crystal & space group & system & method & remark & result \\
\hline
isolated neutral Ge–Pb atom pair & - & lowest electronic state found & scalar-relativistic r2SCAN & - & excitation energy from the lowest to the next electron configuration found at 2 Å 0.13 eV; excitation energy from the lowest to the next electron configuration found at 2.2 Å 0.50 eV; excitation energy from the lowest to the next electron configuration found at 2.4 Å 0.07 eV \\
amorphous In-Zn oxide (In:Zn = 1:3) & - & Zn atom (neighbours O at 1.88, 1.90 and 2.39 Å; H at 1.75 Å; nearest metal Zn at 2.70 Å; 1.75 Å from the defect) at an O vacancy holding one H (charge +1; as H on metal; the missing O was bonded to 2 In and 2 Zn; nearest metals In at 2.1 Å, Zn at 2.2 Å, In at 2.5 Å, Zn at 2.7 Å and Zn at 2.7 Å) & HSE06 ΔSCF on r2SCAN geometries & not checked against measurements; a learned potential made the glass; without the cell's charged background, about 0.2 eV higher per unit of positive charge & Zn 2p BE shift vs. mean Zn BE of the defect-free film 1.07 eV \\
Pt(MeCp)Me3 adsorbed on amorphous Al2O3 with 7.2 F per nm² & - & coverage 0.90 per nm², intact & HSE06-D3//r2SCAN+rVV10 & not checked against measurements; one small patch, and a learned potential made the glass; the surface is metastable, as it has a lower form & ΔE$_{ads}$ (negative means binding) -1.21 eV \\
step NH$_{3}$* + F* → NH$_{2}$* + HF* on CoSi$_{2}$(111) with Si termination & - & - & r2SCAN+rVV10//rev-vdW-DF2 & the same calculation in rev-vdW-DF2 missed its lab check; a lower minimum lies just before the saddle & activation energy relative to the separately adsorbed reactants 1.36 eV \\
HfRuGe & P-62m & r2SCAN structure & LAK + Boltzmann transport with a constant mean free path & not checked against measurements & transverse orbital magnetoresistance ratio averaged over three axes for field times mean free path of 100 T nm 1.1 %; transverse orbital magnetoresistance ratio averaged over three axes for field times mean free path of 1000 T nm 50 %; ordinary (orbital) longitudinal magnetoresistance averaged over three axes at a field–mean-free-path product of 100 T nm 0.45 %; ordinary (orbital) longitudinal magnetoresistance averaged over three axes at a field–mean-free-path product of 1000 T nm 12 % \\
Rh(111) with 1/4 ML of substitutional Pt in the topmost layer & - & - & RPBE & the added element's arrangement is assumed & workfunction 5.08 eV \\
amorphous multicomponent oxide with In, Ga and Zn cations in a mole ratio of 4:1:1 & - & O atom (bonded to 4 In; 3.90 Å from the defect) at interstitial H (charge +1; as a hydroxyl; nearest metals In at 2.7 Å, In at 2.8 Å, In at 2.9 Å, In at 3.0 Å and In at 3.1 Å) & r²SCAN & such values missed their lab check; a learned potential made the glass; includes a lasting rearrangement of the glass & ¹⁷O quadrupole coupling constant (C_Q) 2.91 MHz; EFG asymmetry parameter η 0.59 \\
NbBe$_{12}$ & I4/mmm & r2SCAN structure & r2SCAN + Boltzmann transport with a constant relaxation time & this method missed its lab check on Hall coefficients for a constant mean free path & 295 K ordinary Hall coeff. (low field, B along a, − for electrons, + for holes) 4.46 ×10⁻¹⁰ m³/C; initial slope dρ_H/dB of the ordinary Hall resistivity at 295 K for B ∥ c (negative if electron-like) 9.09 ×10⁻¹⁰ m³/C; ordinary R$_{H}$ at 295 K (low-field limit, directional average, negative if electron-like) 6.00 ×10⁻¹⁰ m³/C \\
zinc-blende GaAs & F-43m & H migration by the interstitial mechanism, path: the lowest for long-range travel, charge -1 & r²SCAN & this method missed its lab check & energy barrier to migration with the cell volume changed hydrostatically by -1.5% 0.946 eV; energy barrier to migration with the cell volume changed hydrostatically by +1.5% 0.943 eV; E$_{m}$ at -2% biaxial (001) in-plane strain, most favourable orientation 0.818 eV; E$_{m}$ at +2% biaxial (001) in-plane strain, most favourable orientation 0.703 eV; migration energy at -1% strain under uniaxial stress along [110], most favorable orientation 0.921 eV; migration energy at +1% strain under uniaxial stress along [110], most favorable orientation 0.809 eV \\
amorphous SiOCN with 11 at.% H (Si$_{40}$O$_{40}$N$_{18}$C$_{10}$H$_{14}$ model) & - & reaction Si-C + NH3 → Si-NH2 + H-C of one molecule with one Si-C bond, lowest found in a search over such bonds & r2SCAN on r2SCAN+rVV10 geometries & barely checked against measurements; the glass is a bond-switching model; probably about 0.2 eV too low, to judge by coupled cluster on molecules & transition-state energy relative to the gas-phase molecule and pristine glass 0.47 eV \\
the aqueous oxidation of the Si-Si bond of Si(OH)3-SiH3 (a cluster model of silicon) by H2O2 with F⁻ & - & 3 further explicit waters, etchant at 1 mol/L, its parts already together, multistep oxidation & PBE0-D3(BJ)/SMD//B3LYP-D4 & this method missed its lab check & Gibbs free energy barrier at 25 °C (largest rise from the reactants or any preceding minimum) 69.9 kJ/mol; log10 of the Eyring rate constant per bond (s⁻¹) at 25 °C and 1 M preassociated etchant 0.5 \\
α-quartz silicon dioxide & - & P-for-O substitution, net spin 1 μB at charge +4 and 0 μB at charge +3, in a metastable form at charge +4 & HSE & it has rearranged away from the named sites; one charge is never the lowest (negative U); an unsure charge correction; one vibration describes it poorly; such values missed their lab check & Huang–Rhys factor in charge state +4, starting from the geometry of charge state +3 44; effective phonon energy ħΩ in charge state +4, along the +4/+3 configuration coordinate 44 meV; Huang–Rhys factor in charge state +3, starting from the geometry of charge state +4 78; effective phonon energy ħΩ in charge state +3, along the +4/+3 configuration coordinate 33 meV; emission bandwidth at 0 K for electron capture by a center of charge +4 0.48 eV \\
Mo-doped m-HfO$_{2}$ (space group P21/c), 12.5% Mo and 6.25% charge-compensating vacancies on the cation sites & - & stress-free, one quasi-random Hf26Mo4O64 cell & r²SCAN & not checked against measurements & pseudocubic lattice parameter, shortest axis 5.081 Å; intermediate pseudocubic lattice constant 5.155 Å; longest edge of the pseudocubic cell 5.323 Å \\
SiClOC(CH$_{3}$)(CHC(CH$_{3}$)(O))(ads) → SiOC(CH$_{3}$)(CHC(CH$_{3}$)(O))(ads) + Cl(ads) on CoSi(100) (Co/Si-terminated) & - & - & r2SCAN+rVV10//rev-vdW-DF2 & the same calculation in rev-vdW-DF2 missed its lab check; a lower path, on which other bonds change too, may exist; the slab's lower magnetic state isn't used & barrier height from the adsorbed reactant to the transition state 0.67 eV \\
aqueous-phase rupture of the Si–O linkage in Si(OH)F$_{2}$-OSiH$_{3}$, a cluster mimicking SiO$_{2}$, by a pair of HF molecules & - & 3 further explicit waters, etchant at 1 mol/L, its parts already together, associative path & ωB97M-V/C-PCM//B3LYP-D4 & this method missed its lab check & free energy ΔG of the fourth reaction intermediate referenced to infinitely separated reactants (adduct, 25 °C) 17.4 kJ/mol; Gibbs free energy of the fifth intermediate (adduct) relative to the separated reactants at 25 °C -8.1 kJ/mol; Gibbs energy of the sixth transition state relative to the separated reactants (Si-O breaks and H transfer, 25 °C) 23.3 kJ/mol; free energy of the product complex with respect to the isolated reactants at 25 °C -4.0 kJ/mol \\
a regular Al-O bond near the interface of amorphous HfO2 on amorphous Al2O3 & - & 0.3 Å into the amorphous Al2O3 from interface 2, total charge 0, reaction: among the atoms of Al-O + H2, a step that breaks H-H and forms Hf-H, Hf-H and O-H & HISS & one path at one site in one model; a more direct path may be much lower; not checked against measurements & barrier for the forward reaction 1.42 eV; backward barrier 0.60 eV \\